monoclinic zirconium oxide, (001) slab, slab thickness = 5.2 Å by DFT (PBE) => ionization potential 6.90 eV
CaC2 [I4/mmm], (001) surface, 6.3 Å film by HSE06 hybrid DFT => ionization potential 6.83 eV